one-shot HSE06 on r2SCAN+rVV10 orbitals and geometries gives a free-standing (0001) film of 12 cation layers cut from layered hexagonal (P63/mmc) AlN (indexed on a 3.3 × 3.3 × 4.1 Å cell, bare) (remark: not checked against measurements; the k-mesh can miss a band edge) a bulk-referenced electron affinity (average of the two surfaces) of 0.85 eV.
HSE06 on r2SCAN+rVV10 geometries gives a substrate-free Hf0.5Zr0.5O2 film 8 cation layers thick, cut parallel to the (101) plane of the non-polar Pbcn crystal (indexed on a 4.9 × 5.7 × 5.2 Å cell, Hf and Zr in alternate planes, bare) (remark: not checked against measurements; it may have no barrier to the lower form; only metastable; the k-mesh can miss a band edge) an electron affinity Eea of the termination with the higher vacuum energy, using the bulk conduction band edge of 1.72 eV and an electron affinity from the bulk CBM at the surface with the lower vacuum level of 0.73 eV.
HSE06 on r2SCAN+rVV10 geometries gives a t-ZrO2 (110) slab in vacuum (P42/nmc, 8 cation layers) (indexed on a 3.6 × 3.6 × 5.2 Å cell, bare) (remark: not checked against measurements; it may have no barrier to the lower form; only metastable; the k-mesh can miss a band edge) a bulk-referenced electron affinity (average of the two surfaces) of 3.18 eV.
r2SCAN+rVV10 predicts that a free-standing (101) film of 8 cation layers cut from polar orthorhombic (Pca21) HfO2 (polar axis c, with 1 × (O²⁻ added on the positive face and O²⁻ taken off on the negative face) per 36 Å² cell) (remark: not checked against measurements; the k-mesh can miss a band edge) has a bulk-referenced electron affinity (positive polarization face) of 1.87 eV and a χ (bulk CBM, P⁻ surface) of 0.55 eV.
one-shot HSE06 on r2SCAN+rVV10 orbitals and geometries gives a free-standing (100)-cut slab of Pbca TiO2 (brookite) containing 6 layers of metal atoms (indexed on a 9.2 × 5.4 × 5.1 Å cell, at -2% biaxial strain, bare) (remark: not checked against measurements; one-shot gaps come out too wide in this compound; the k-mesh can miss a band edge) a bulk-referenced electron affinity (average of the two surfaces) of 4.33 eV.
r2SCAN+rVV10 gives a substrate-free film of 10 cation layers cut parallel to (11-20) from a wurtzite-type ZnO crystal (P63mc) (with 1 × (O added as a peroxide) on each face per 29 Å² cell) (remark: not checked against measurements; the k-mesh can miss a band edge) a bulk-referenced electron affinity (average of the two surfaces) of 5.50 eV.
r2SCAN+rVV10 predicts that a free-standing (110) film of 7 cation layers cut from zinc blende (F-43m) GaN (indexed on a 4.5 × 4.5 × 4.5 Å cell, bare) (remark: not checked against measurements; the k-mesh can miss a band edge) has a bulk-referenced electron affinity (average of the two surfaces) of 4.07 eV.
one-shot HSE06 on r2SCAN+rVV10 orbitals and geometries gives an unsupported 8-cation-layer slab model of the (0001) surface of α-Al2O3 (corundum, R-3c) (indexed on a 4.8 × 4.8 × 13.0 Å cell, with 1 HF taken up on each face per 20 Å² cell) (remark: not checked against measurements; sensitive to the arrangement of H; the k-mesh can miss a band edge) a bulk-referenced electron affinity (average of the two surfaces) of 2.42 eV.